DFT results

compound  symmetry  theory  result
KCdSb  P4/nmm  HSEsol  calculated minimum vertical gap between the valence and conduction bands 0.32 eV; density ρ 4.87 g/cm³; energy relative to competing phases -86 meV atom⁻¹
LuNiAl  Pnma  DFT-r2SCAN  formation energy from the elements -0.64 eV atom⁻¹
Fe3V2WO12  Cc  r2SCAN+U  calculated electronic band gap 1.02 eV
Eu2Pt2Cd  Immm  DFT-r2SCAN  rigidity modulus 29 GPa; tensile modulus 77 GPa
GaI  Fm-3m  DFT-r2SCAN  cell volume per atom 35.6 Å³/atom
SrCo2SbO6  P312  r2SCAN+U  formation energy from the elements -1.87 eV atom⁻¹
LaPt2Al3  P6/mmm  DFT-r2SCAN  density ρ 9.09 g/cm³; energy relative to competing phases 76 meV atom⁻¹; cohesive energy 5.39 eV atom⁻¹; DOS at the Fermi level 0.49 per eV per atom
Li11Mg2N5  R3m  DFT-r2SCAN  magnetization M 0.00 μB per atom